Computed values

mBJ gives alpha-quartz SiO2 (remark: doubtful) a m_h* (harmonic average over directions) of 4.044 m_e.
PBEsol predicts that Sn2SiGeO8 (P1) (remark: doubtful) has a m_h* (harmonic average over directions) of 4.572 m_e.
PBEsol gives Mg2CdZn3O6 (Pmmm) (remark: doubtful) a m_h* (harmonic average over directions) of 0.851 m_e.
r2SCAN+D3(BJ) gives an atomically thin sheet of Ga2TeSe (P63mc) (2 monolayers) a m_h* (harmonic average over directions) of 2.029 m_e.
mBJ predicts that AlRhTa2O8 (Imm2) (remark: doubtful) has a m_h* (harmonic average over directions) of 2.172 m_e.
PBE predicts that BaAlBTiO6 (R3) (remark: doubtful) has a m_h* (harmonic average over directions) of 6.589 m_e.
LDA predicts that HfPbSi4N8 (R3m) (remark: doubtful: the gap is so narrow that the bands may be inverted) has a m_h* (harmonic average over directions) of 1.727 m_e.
PBEsol predicts that LuYO3 (Cm) (remark: doubtful) has a m_h* (harmonic average over directions) of 2.547 m_e.
SCAN predicts that GaBP2 (P3m1) has a m_h* (harmonic average over directions) of 0.322 m_e.
PBE gives Sc6TaNbO14 (C2) (remark: doubtful) a m_h* (harmonic average over directions) of 1.998 m_e.
LDA gives Sn2S3Se (Pm) (remark: doubtful) a m_h* (harmonic average over directions) of 0.710 m_e.
RPBE gives Lu6TaNbO14 (C2/m) a m_h* (harmonic average over directions) of 2.922 m_e.
RPBE predicts that Al3In3SbAs4P (Cm) has a m_h* (harmonic average over directions) of 0.133 m_e and an In6SbAs4P–Al6SbAs4P mixing energy (Cm endmembers as reference) of 4.409 meV/atom.
LDA gives Zn4Se3Te (P1) a m_h* (harmonic average over directions) of 0.232 m_e.
PBEsol gives Mg2GeO2Se2 (Cm) a m_h* (harmonic average over directions) of 1.173 m_e.
AM05 gives KTlTiF6 (P3m1) a m_h* (harmonic average over directions) of 1.990 m_e and a K2TiF6–Tl2TiF6 mixing energy (P-3m1 endmembers as reference) of 2.441 meV/atom.
optB88-vdW gives Li4TaNb3O12 (R3) a m_h* (harmonic average over directions) of 1.960 m_e.
PBEsol predicts that InGaAlN3 (P21) has a m_h* (harmonic average over directions) of 0.458 m_e.
PBEsol gives KCuS2 (Cmcm) (remark: doubtful) a m_h* (harmonic average over directions) of 1.557 m_e.
PBE gives ZnSiN2 (R3m) a m_h* (harmonic average over directions) of 0.532 m_e, a G_VRH of 90.27 GPa, an aggregate Young's modulus Y (VRH) of 229.6 GPa, a C11 of 313.4 GPa and a C12 of 109.8 GPa.
PBEsol predicts that CsRbSnF6 (P3m1) (remark: doubtful) has a m_h* (harmonic average over directions) of 8.160 m_e.
rVV10 gives SnGeBi2Sb2S8 (R3m) a m_h* (harmonic average over directions) of 0.736 m_e and a highest phonon frequency at q = 0 for the cell used in the calculation of 257.0 cm⁻¹.
PBEsol predicts that Cd2SiGeO6 (R-3) has a m_h* (harmonic average over directions) of 1.835 m_e.
revPBE predicts that Na2TaNbO6 (R3) (remark: doubtful) has a m_h* (harmonic average over directions) of 2.708 m_e.